Calculated properties

Calculations on Sc2SbP (P4/mmm) with LAK (remark: doubtful: it includes the strain energy of another functional's geometry) yield a mixing energy relative to ScSb and ScP in the Fm-3m structure of 148.1 meV/atom.